First-principles data

* Pt/Ru(0001) at −1.5% strain, 50 °C, 100 Pa: RPBE (remark: counted from water less hydrogen) energy of adsorbed O 2.37 eV